amorphous InGaZnO4 of low density (5.53 g/cm³), 24 In atoms, defect-free, quenched sample 7
functional: r²SCAN
remark: such values missed their lab check, which had only other elements; a learned potential made the glass
mean size of the quadrupole coupling C_Q of ¹¹⁵In (over all): 219 MHz
mean size of the quadrupole coupling C_Q of ¹¹⁵In (over the 15 bonded to 5 O): 234 MHz
mean size of the quadrupole coupling C_Q of ¹¹⁵In (over the 8 bonded to 6 O): 179 MHz